DFT results

| formula | space group | system | method | unrelaxed formation energy [eV] | change of net moment [μB] |
|---|---|---|---|---|---|
| hexagonal W2SeS3 | P-6m2, No. 187 | neutral W monovacancy (VW), W-rich growth, Wyckoff site 1b at x = 0, y = 0, z = 0.5 | r²SCAN+rVV10 | 5.70 | 2.2 |